First-principles data

rev-vdW-DF2//r2SCAN+rVV10 gives the reaction GeCl4(g) + H* → GeCl3* + HCl(g) (exchange with a surface group; the two bonds swap partners) at a surface Si atom on H-covered Si(110) (1.25 nm² cell) (remark: not checked against measurements) an energy of adsorption of the unreacted species (exothermic taken as negative) of -0.34 eV, a reaction energy with reactants and products at infinite separation of -0.07 eV, a relative energy of the adsorbed product state before desorption (separated reactants = 0) of -0.33 eV and a desorption energy of the gas-phase product of 0.26 eV.
rev-vdW-DF2//r2SCAN+rVV10 predicts that the etch step (*O)2SiF2 + SF4(g) → (*O)SiF3 + *OSF3 (SF4 breaking the Si-O back bond) on α-quartz SiO2(0001) with 9.7 geminal silanols per nm² (1.44 nm² cell) (remark: not checked against measurements) has an adsorption energy of the pre-reaction complex (negative if exothermic) of -0.53 eV, a product energy relative to the separated reactants of 1.56 eV and a ΔE_rxn (separated reactants → product, best site found) of 1.37 eV.